Calculated properties

defect chalcopyrite Ga2CdTe4(102) surface (space group I-4); r2SCAN+rVV10; E_surf 0.50 J m-2